First-principles data

Crystal  Symmetry  Case  Theory  Theoretical electronic band gap [eV]
ordered Ge1.5Si0.5C  P3m1  -  LDA  0.00
Nb3ZrSi4  Pm  at 2 GPa  LDA  0.00